compound; symmetry; experimental value; theory; calculated band gap Eg [eV]
Al9Ir2; P2_1/c; -; r2SCAN; 0.0
Au2Na4SbAs; Amm2; -; HSE06; 0.8
K4Rb3O2I3; Immm; -; HSE06; 2.1
HfAm6O12; R-3; -; r2SCAN; 0.0
MnSn3Se4; Cmmm; -; HSE06; 0.0
HfSnO4; I-4m2; -; GW (G0W0 from r²SCAN); 5.4
C12H19BiN2O4S; Pc; -; HSE06; 5.1
C16H8Cl2Cu2N4O2; P-1; -; HSE06; 0.8
Zn4PtIrSi2; P-6m2; -; r2SCAN; 0.0
UY3Tl4Te8; R-3m; -; HSE06; 1.1
Ti3TeI4Br3; P3m1; -; HSE06; 2.0
AlTlCl4; Pnma; -; HSE06; 5.8
InAg8Mg2; Imm2; -; r2SCAN; 0.0
Tl2Mn2CrS6; C2/m; -; HSE06; 0.0
barite-type KClO4; -; band gap = 6.0 eV (approximate value); HSE06; 8.0
Sn2InBa8; Immm; -; r2SCAN; 0.0
Ru2MgSr3O9; P-3m1; -; HSE06; 2.6
Ni6MoMg; P4/mmm; -; r2SCAN; 0.0
C12H15CuN3O5; P-1; -; r²SCAN+rVV10; 1.4
β-TiCl3; P63/mcm; -; HSE06; 2.5
NaGeNbO5; C2/c; -; r2SCAN; 3.4
C4H16ClN8NpO6; C2/c; -; HSE06; 4.2
Mn3Cu3O8; R-3m; -; HSE06; 0.3
PaIn2KCl8; P2/m; -; HSE06; 1.8